First-principles data

Formula & Theory & Remark & Formation energy taking Al(s), CH$_{4}$(g), NH$_{3}$(g) and H$_{2}$(g) as the reference states [eV] \\
\hline
Al(N(CH3)2)(CH3) adsorbed on Mo(110) & RPBE//rev-vdW-DF2 & the same calculation in rev-vdW-DF2 missed its lab check & 1.68 \\